Calculated properties

Compound & Space group & Case & Functional & Remark & Result \\
\hline
HfIn$_5$ & Cmmm & - & LDA & - & density of states within about 0.2 eV of the Fermi level 0.564 states/eV per atom \\
Mg$_4$ZrAg & P4/mmm & - & PBEsol & - & density of states within about 0.2 eV of the Fermi level 0.527 states/eV per atom; shear modulus (Hill average) 34.36 GPa; Young's modulus (Hill average) 85.62 GPa; elastic constant C11 89.78 GPa; elastic constant C12 45.17 GPa; elastic constant C13 44.43 GPa \\
Ta$_2$CN & P3m1 & - & HSE06 & - & density of states within about 0.2 eV of the Fermi level 0.436 states/eV per atom; mean Fermi velocity 4.483 10⁵ m/s \\
Sc$_2$TiCu$_3$ & Cmmm & cell parameters taken from Sc$_2$TiPd$_3$ & r2SCAN & - & density of states within about 0.2 eV of the Fermi level 0.873 states/eV per atom; spin polarisation near the Fermi level 25.35 %; largest spin moment on one atom 0.831 μB \\
WC-type NbN & P-6m2 & -2% biaxial strain in the (10-10) plane & mBEEF & - & density of states within about 0.2 eV of the Fermi level 0.102 states/eV per atom; energy relative to the unstrained cell 21.73 meV/atom; mean in-plane stress, positive in tension -15.98 GPa \\
CoAl$_2$ & Fm$\bar{3}$m & cell parameters taken from PtAl$_2$ & HSE06 & - & density of states within about 0.2 eV of the Fermi level 0.298 states/eV per atom; spin polarisation near the Fermi level -7.69 %; largest spin moment on one atom 1.929 μB \\
Ba$_2$CaNbO$_6$ & C2/m & - & MS-PBEl & - & density of states within about 0.2 eV of the Fermi level 0.909 states/eV per atom \\
CaPd2P4 & I4/mmm & on the lattice of BaPd2P4 & HSE06 & - & density of states within about 0.2 eV of the Fermi level 0.140 states/eV per atom \\
LaPt2Sn & R-3m & on the lattice of LaPt2Ga & r2SCAN & - & density of states within about 0.2 eV of the Fermi level 0.550 states/eV per atom; mean Fermi velocity 6.331 10⁵ m/s; Drude plasma energy (mean over directions) 5.821 eV; Drude plasma energy (in the basal plane) 6.513 eV; Drude plasma energy (along c) 4.099 eV; resistivity times mean free path, ρλ (mean over directions) 10.88 10⁻¹⁶ Ω m² \\
rutile IrO$_2$ & - & [100] axis strained uniaxially by +1% & revTPSS & - & density of states within about 0.2 eV of the Fermi level 0.501 states/eV per atom; energy relative to the unstrained cell 0.260 meV/atom; uniaxial stress, positive in tension 0.845 GPa \\
Zr$_3$Mg$_2$ & R$\bar{3}$m & cell parameters taken from Ti$_3$Mg$_2$ & TM & - & density of states within about 0.2 eV of the Fermi level 1.084 states/eV per atom \\
AuAgSn & P4/nmm & - & vdW-DF-C09 & - & density of states within about 0.2 eV of the Fermi level 0.330 states/eV per atom \\
Nb$_4$GaGeC$_2$ & P$\bar{6}$m2 & - & HSE06 & - & density of states within about 0.2 eV of the Fermi level 0.294 states/eV per atom \\
Sc2PtPd & Fm-3m & - & SCAN & - & density of states within about 0.2 eV of the Fermi level 0.546 states/eV per atom; mean Fermi velocity 6.679 10⁵ m/s \\
Pb$_3$Te$_4$ & R$\bar{3}$m & - & HSE06 & - & density of states within about 0.2 eV of the Fermi level 0.484 states/eV per atom \\
TaTiGeSi$_3$ & C2 & - & r²SCAN+D3(BJ) & - & density of states within about 0.2 eV of the Fermi level 0.237 states/eV per atom \\
TiTaCu & P4/nmm & - & rVV10 & - & density of states within about 0.2 eV of the Fermi level 0.977 states/eV per atom \\
PdMn$_7$ & Fm$\bar{3}$m & - & PBEsol+SOC & doubtful & density of states within about 0.2 eV of the Fermi level 1.518 states/eV per atom; largest spin moment on one atom 0.412 μB; largest orbital moment on one atom, in size 0.007 μB \\
WAs2 & C2/m & +1% uniaxial strain along [010] & OFR2 & - & density of states within about 0.2 eV of the Fermi level 0.397 states/eV per atom; energy relative to the unstrained cell 0.984 meV/atom; uniaxial stress, positive in tension 1.827 GPa \\
MnAu$_5$ & Cmmm & - & vdW-DF-C09 & - & density of states within about 0.2 eV of the Fermi level 0.383 states/eV per atom; spin polarisation near the Fermi level -24.18 %; largest spin moment on one atom 4.084 μB \\
Ti$_3$ReNi$_2$ & P4/mmm & - & MS-B86bl & - & density of states within about 0.2 eV of the Fermi level 1.014 states/eV per atom \\
PtNiCuAl$_3$ & P3m1 & - & HSE06 & - & density of states within about 0.2 eV of the Fermi level 0.190 states/eV per atom; shear modulus (Hill average) 66.02 GPa; Young's modulus (Hill average) 174.6 GPa; elastic constant C11 278.3 GPa; elastic constant C12 116.2 GPa; elastic constant C13 92.23 GPa \\
Au3AgZn4 & R-3m & at 10 GPa & LDA & - & density of states within about 0.2 eV of the Fermi level 0.231 states/eV per atom \\
KPtF$_6$ & R$\bar{3}$ & - & PBEsol & - & density of states within about 0.2 eV of the Fermi level 1.352 states/eV per atom; shear modulus (Hill average) 7.83 GPa; Young's modulus (Hill average) 20.06 GPa; elastic constant C11 26.74 GPa; elastic constant C12 10.64 GPa; elastic constant C13 7.72 GPa \\
Ti$_4$GaSn & P$\bar{6}$m2 & ε$_{biax}$ = -4.5% in the (11$\bar{2}$0) plane, all other strains zero & r2SCAN & - & density of states within about 0.2 eV of the Fermi level 0.836 states/eV per atom; energy relative to the unstrained cell 71.52 meV/atom; mean in-plane stress, positive in tension -16.65 GPa \\
Sr$_2$AuSb & R$\bar{3}$m & cell parameters taken from Sr$_2$AuAs & r2SCAN & - & density of states within about 0.2 eV of the Fermi level 0.261 states/eV per atom; mean Fermi velocity 1.974 10⁵ m/s \\
MgIr2Al3 & P4/mmm & - & PBEsol & - & density of states within about 0.2 eV of the Fermi level 0.296 states/eV per atom; Drude plasma energy (mean over directions) 5.343 eV; Drude plasma energy (in the basal plane) 4.934 eV; Drude plasma energy (along c) 6.078 eV; resistivity times mean free path, ρλ (mean over directions) 13.66 10⁻¹⁶ Ω m²; resistivity times mean free path, ρλ (in the basal plane) 15.35 10⁻¹⁶ Ω m² \\
Ru2Ti2CN & Pm & - & OFR2 & - & density of states within about 0.2 eV of the Fermi level 0.660 states/eV per atom \\
Sr2PdCu & R3m & - & r²SCAN+SOC & - & density of states within about 0.2 eV of the Fermi level 0.652 states/eV per atom; mean Fermi velocity 4.905 10⁵ m/s \\
Pt$_5$Au & P4/mmm & - & WC & - & density of states within about 0.2 eV of the Fermi level 1.497 states/eV per atom \\
CuCoP & P4/nmm & - & r²SCAN+rVV10 & - & density of states within about 0.2 eV of the Fermi level 0.609 states/eV per atom; spin polarisation near the Fermi level 28.92 %; largest spin moment on one atom 0.380 μB \\
Sb$_3$GaN$_4$ & P3m1 & - & WC & - & density of states within about 0.2 eV of the Fermi level 0.338 states/eV per atom \\